First-principles data

Q: What does r²SCAN+rVV10 give for monoclinic Co1 Te4 V1 in P2/m?
A: The number of 3d electrons per cobalt atom in filled states is 8.0, the cobalt 3d band centre (filled states only, Fermi level at zero) is -1.64 eV, the number of 3d electrons per vanadium atom in filled states is 3.9, the vanadium 3d band centre (filled states only, Fermi level at zero) is -1.58 eV, the number of 5s electrons per tellurium atom in filled states is 1.9 and the tellurium 5s band centre (filled states only, Fermi level at zero) is -11.26 eV.

Q: What does r²SCAN shifted to the HSE06 gap give for monoclinic O6 Pb1 Sn1 Sr2 in P21/c?
A: The zero-frequency electronic refractive index is 2.12, the optical dielectric constant is 4.51, the RI at 589 nm is 2.26, the birefringence in the long-wavelength limit is 0.011, the birefringence value (Δn) at λ = 589 nm is 0.009 and the optical absorption edge at 1 μm⁻¹ (direct transitions only) is 2.65 eV.

Q: What does HSE06 give for Cs3Pr2NdSe6 in C2/m (remark: 4f levels left out)?
A: The calculated min. direct gap is 2.93 eV.

Q: What does r2SCAN give for BaB2O4 in R3c?
A: The hole effective mass in the ab plane is 8.1 m_e and the hole effective mass along the c axis is 12 m_e.

Task: estimate the r2SCAN result for tetragonal Ag1 Sc4 Zn3 in P4/mmm.
Answer: DOS at the Fermi level 0.73 per eV per atom

Q: What does r²SCAN shifted to the HSE06 gap+SOC give for orthorhombic Cs4 Mg2 Pb1 Sn1 in Amm2?
A: The calculated offset of the absorption onset above the band gap is 0.29 eV, the optical absorption edge at 10 μm⁻¹ (direct transitions only) is 1.30 eV, the optical absorption coefficient for vertical transitions at a wavelength of 589 nm is 54 per μm and the limiting efficiency of a 0.5-micrometre-thick solar cell based on the direct absorption spectrum is 11.9 %.

Q: What does r2SCAN give for monoclinic Au11 Ca1 Ge1 in C2/m?
A: The reflectance (λ = 450 nm) is 51 %, the reflectance (λ = 550 nm) is 64 %, the reflectance (λ = 633 nm) is 68 % and the reflectance (λ = 650 nm) is 69 %.

Q: What does r²SCAN+U shifted to the HSE06 gap give for cotunnite-type MnF2 in Pnma?
A: The optical absorption edge at 1 μm⁻¹ (direct transitions only) is 6.45 eV, the calculated offset of the absorption onset above the band gap is 1.00 eV, the optical absorption edge at 10 μm⁻¹ (direct transitions only) is 7.42 eV, the optical absorption coefficient for vertical transitions at a wavelength of 589 nm is 0.00 per μm and the limiting efficiency of a 0.5-micrometre-thick solar cell based on the direct absorption spectrum is 0.0 %.

Q: What does r2SCAN give for Sr2MnPt4Sn3 in P-4m2?
A: The resistivity × MFP, worst axis is 90.0 ×10⁻¹⁶ Ω m².

Task: estimate the r²SCAN+SOC result for trigonal Al2 Ga4 O9 in P-3c1.
Answer: hole-band spin splitting 0.00 meV, valence-band linear Rashba/Dresselhaus spin-splitting coefficient 0.00 eV Å, SOC-induced conduction-band spin splitting 0.00 meV and conduction-band spin-splitting constant α 0.00 eV Å

Task: estimate the r²SCAN+rVV10 result for tetragonal B1 Br4 Li1 in P-42c.
Answer: effective mass of conduction electrons within the a–b plane 1.9 m_e and electron effective mass along c 0.74 m_e

Task: estimate the r²SCAN+U result for trigonal Cd1 F6 Sn1 V1 in P-31c.
Answer: calculated VBM–CBM gap 1.24 eV

Q: What does r2SCAN give for hexagonal Fe3 Mn1 W2 in P63/mmc?
A: The shear modulus μ is 128 GPa, the Young's modulus E is 323 GPa, the Poisson's ratio (μ) is 0.26, the D_calc is 13 g/cm³, the bulk modulus is 222 GPa and the universal anisotropic index is 0.34.

Q: What does r2SCAN give for tetragonal La1 Sn1 Tl2 in P4/mmm?
A: The absorption cross section per unit volume of a small sphere in water from 400 to 700 nm is 17 μm²/μm³ and the absorption cross section per unit volume of a small sphere in water from 700 to 1350 nm is 3.4 μm²/μm³.

Task: estimate the r²SCAN+U result for triclinic Mg1 Mn4 O22 Si8 in P1.
Answer: minimum silicon–oxygen bond distance d_min 1.59 Å, minimum manganese–oxygen bond distance d_min 1.83 Å and minimum magnesium–oxygen bond distance d_min 1.99 Å

Q: What does r2SCAN give for SrBi2Mo4O16 in C2/c?
A: The K0 is 49 GPa.

Q: What does HSE06 give for triclinic C7H11NO5 in P-1?
A: The calculated min. direct gap is 3.82 eV and the calculated band gap including spin-orbit coupling is 3.78 eV.

Q: What does r²SCAN+U give for monoclinic Ca1 Co1 O12 P4 in C2/c?
A: The ⟨V_Bader⟩(Ca) is 11.8 Å^3, the ⟨V_Bader⟩(Co) is 9.2 Å^3, the ⟨V_Bader⟩(P) is 2.9 Å^3 and the ⟨V_Bader⟩(O) is 16.3 Å^3.

Task: estimate the r2SCAN result for tetragonal Ag4 Se5 U1 in I4/m.
Answer: magnetic moment 0.00 μB/atom

Task: estimate the r2SCAN result for trigonal Cu2 Ge1 S3 in P31m.
Answer: ε″ (interband, 3 eV) 7.2 and ε″ (interband, 5 eV) 7.7

Q: What does r2SCAN give for tetragonal Ba3 Cd4 La1 in P4/mmm?
A: The μ_La is 0.12 Bohr magnetons.

Q: What does r2SCAN give for tetragonal Al4 Ir5 Mn1 in P4/mmm?
A: The maximum integrated spin magnetization within an atomic sphere is 3.92 Bohr magnetons.

Q: What does r2SCAN give for tetragonal Au2 Ba1 Mg4 in P42/mnm?
A: The hyperbolic window width is 0.00 eV and the ⟨ε2^inter⟩ (800–2500 nm) is 45.

Task: estimate the r2SCAN result for tetragonal Ag1 Au4 Zn5 in P4/mmm.
Answer: lightness (L*) 85, CIELAB a* (+ red, − green) 2, b* coordinate in CIELAB colour space 2 and metric chroma C*ab 3

Q: What does r2SCAN give for monoclinic Ca8 Cu2 Mg1 in C2/m?
A: The lightness (L*) is 88, the CIELAB a* (+ red, − green) is -1, the b* coordinate in CIELAB colour space is 8 and the metric chroma C*ab is 8.

Q: What does r2SCAN give for V2CSe in P63/mmc?
A: The cell volume per atom is 12.3 A^3/atom.

Q: What does r2SCAN give for BaLu2O4 in Cmcm?
A: The shear modulus μ is 66.3 GPa, the Young's modulus E is 170 GPa, the Poisson's ratio (μ) is 0.29, the D_calc is 8.72 g/cm³, the bulk modulus is 133 GPa and the universal anisotropic index is 0.42.

Q: What does HSE06 give for rhombohedral Cd1 Mg2 O6 Os1 in R3?
A: The calculated min. direct gap is 0.76 eV.

Q: What does r²SCAN+rVV10 shifted to the HSE06 gap give for monoclinic C14H14S2 in P21?
A: The optical absorption edge at 1 μm⁻¹ (direct transitions only) is 4.59 eV, the calculated offset of the absorption onset above the band gap is 0.03 eV, the optical absorption edge at 10 μm⁻¹ (direct transitions only) is 4.60 eV, the optical absorption coefficient for vertical transitions at a wavelength of 589 nm is 0.00 per μm and the limiting efficiency of a 0.5-micrometre-thick solar cell based on the direct absorption spectrum is 0.0 %.

Q: What does r²SCAN shifted to the HSE06 gap give for monoclinic Ca1 Ge3 Se4 in Pm?
A: The refractive index (589 nm, 45° from c) is 4.08, the refractive index at 589 nm in a direction 44° from the a axis is 4.36 and the n (E ∥ b, λ = 589 nm) is 4.78.

Q: What does r2SCAN give for Sr3Ir2O9 in R-3c?
A: The mean Bader charge on strontium atoms is 1.68 e, the mean Bader charge on iridium atoms is 2.12 e and the mean Bader charge on oxygen atoms is -1.03 e.

Task: estimate the r²SCAN+rVV10 result for orthorhombic Al1 Au1 S2 in Ibam.
Answer: me* 0.40 m_e